crystal; symmetry; system; lab value; functional; remark; result
rock-salt NbC; #225; carbon-site oxygen (O_C), 1 in 16; -; MACE-MPA-0 (machine-learned potential); -; energy of substitution -2.49 eV
NaNbO3; R3c; Cd substituting for Na, 1 in 8; -; PBE; doubtful: it includes the strain energy of another functional's geometry; energy of substitution 2.82 eV
Mo4Se3STe4; -; ultrathin sheet; -; PBEsol; doubtful; harmonic mean of the directional hole effective masses 0.936 m₀
ZnO; #44; oxygen-site nitrogen (N_O), under -4.5% of biaxial strain in the (110) plane, 12.5% N; -; HSE06; doubtful; total spin moment per cell 1 μB
ScInN2; #12; -; -; PET-OMat-S (machine-learned potential); -; softest optical mode frequency at q = 0 (negative if unstable) 106.3 cm^-1
CeZrO2S2; #160; ultrathin sheet, 1 layer; -; HSE06; -; theoretical lowest direct bandgap 2.287 eV
In; R-3m; (0001) surface, 9.8 Å film; In (tetragonal, In type, I4/mmm): work function = 4.08 eV; WC; -; E_vac − EF 4.03 eV
MoAl5; #167; neutral aluminum vacancy (V_Al) (next to 9 Al and 3 Mo), 48-atom cell; -; LDA; -; near-Fermi-level density of states (DOS, window half-width ≈ 0.4 eV) 0.209 states/eV per atom
HfZrS4; #12; ultrathin sheet, 4 layers; -; LDA; -; VBM depth below vacuum 6.49 eV
K3P(0001) surface; #194; 20.3 Å film; -; PBE; -; "nearest-neighbor distance averaged over all atoms 3.342 Å; film thickness measured between the outermost atomic centers 18.70 Å; shortest nearest-neighbor distance 3.312 Å"
BaSrCoMnO5; #47; -; -; r2SCAN; -; total magnetic moment per atom 0.70 Bohr magnetons per atom
La3ScGe3; P-6m2; Ti substituting for Sc, 1 in 4; -; PBE; -; "near-Fermi-level density of states (DOS, window half-width ≈ 0.4 eV) 0.721 states/eV per atom; spin polarization near EF 8.71 %; total spin moment per cell 0.997 μB; largest local spin magnetic moment μ_spin 0.599 μB"